DFT results

According to r2SCAN, Ac₃CrN₅ (actinium chromium nitride) (I4/mcm, No. 140) has a me* (DOS) of 1.9 m₀, a 300 K effective density of conduction-band states NC of 6.6e+19 per cm³, an energy difference between the first and second conduction bands of 0.37 eV, a hole effective mass mp* of 0.82 m₀, a hole density-of-states effective mass of 3.2 m₀ and a valence-band effective DOS at 300 K of 1.4e+20 per cm³.

According to HSE06, NaMnPaN₃ (sodium manganese protactinium nitride) (C2/m, No. 12) has a calculated band gap of 1.40 eV.